Calculated properties

Task: estimate the GGA-PBE result for CdZn5S6 in P3m1 (+3% biaxial strain in the (0001) plane, other dimensions held).
Answer: mean distance to the closest neighbouring atom 2.398 angstrom, shortest Cd–neighbor distance in the first coordination shell 2.536 angstrom and distance from Cd to its farthest first-shell neighbor 2.588 angstrom

Task: estimate the GGA-PBEsol result for Mg4SnGeSi2O12 in P1 (+2% biaxial strain in the (100) plane, other dimensions held).
Answer: mean distance to the closest neighbouring atom 1.784 angstrom, shortest Si–neighbor distance in the first coordination shell 1.633 angstrom and distance from Si to its farthest first-shell neighbor 1.676 angstrom

Task: estimate the GGA-PBE result for NiPt in P2 (+1.6% uniaxial strain along [001], other dimensions held).
Answer: mean distance to the closest neighbouring atom 2.627 angstrom, shortest Ni–neighbor distance in the first coordination shell 2.609 angstrom and distance from Ni to its farthest first-shell neighbor 2.766 angstrom

Task: estimate the r²SCAN result for iridium (remark: doubtful).
Answer: mean distance to the closest neighbouring atom 2.724 angstrom and mean bond length between the Ir site and its 12 nearest neighbours 2.724 angstrom

Task: estimate the GGA-PBE result for InMo3Te3 in #176 (uniaxially strained by +2% along [11-20], zero transverse strain).
Answer: mean distance to the closest neighbouring atom 2.869 angstrom, shortest Mo–neighbor distance in the first coordination shell 2.654 angstrom and distance from Mo to its farthest first-shell neighbor 2.891 angstrom

Task: estimate the GGA-PBE result for CNVW in #25 (at the lattice parameters of TaWCN).
Answer: mean distance to the closest neighbouring atom 2.213 angstrom and mean bond length between the V site and its 6 nearest neighbours 2.228 angstrom

Task: estimate the GGA-PBE result for BaGeW in #129 (at the lattice parameters of BaMnGe).
Answer: mean distance to the closest neighbouring atom 2.911 angstrom and mean bond length between the W site and its 4 nearest neighbours 2.684 angstrom

Task: estimate the GGA-PBE result for InGa2As3 in Imm2 (+4.5% uniaxial strain along [001], other dimensions held).
Answer: mean distance to the closest neighbouring atom 2.553 angstrom, shortest In–neighbor distance in the first coordination shell 2.684 angstrom and distance from In to its farthest first-shell neighbor 2.714 angstrom

Task: estimate the GGA-PBE result for GaK3S3 in #14 (at the lattice parameters of K3GaSe3).
Answer: mean distance to the closest neighbouring atom 2.708 angstrom and average S-site bond length (first coordination sphere) 2.354 angstrom

Task: estimate the GGA-PBE result for thulium nitride in #225 (+1.2% shear, axes [001] and [110]).
Answer: mean distance to the closest neighbouring atom 2.413 angstrom, shortest N–neighbor distance in the first coordination shell 2.413 angstrom and distance from N to its farthest first-shell neighbor 2.413 angstrom

Q: What does GGA-PBEsol give for MoN2Ti in #164 (at the lattice parameters of ZrMoN2)?
A: The mean distance to the closest neighbouring atom is 2.223 angstrom and the mean bond length between the Ti site and its 6 nearest neighbours is 2.214 angstrom.

Task: estimate the GGA-PBE result for CoCu7 in #47 (at the lattice parameters of Fe7Co).
Answer: mean distance to the closest neighbouring atom 2.428 angstrom and mean bond length between the Cu site and its 12 nearest neighbours 2.482 angstrom